crystal	symmetry	functional	density of states within about 0.2 eV of the Fermi level [states/eV per atom]
AlHfGe	Cmcm, #63	LDA (VWN)	0.432